PET-MAD-S 1.6 (machine-learned potential) gives Ca3CdZn2N2As2 in Pm an atomic volume of 18.7 Å^3/atom.
LDA predicts that CaSb in P63/mmc has an atomic volume of 30.3 Å^3/atom.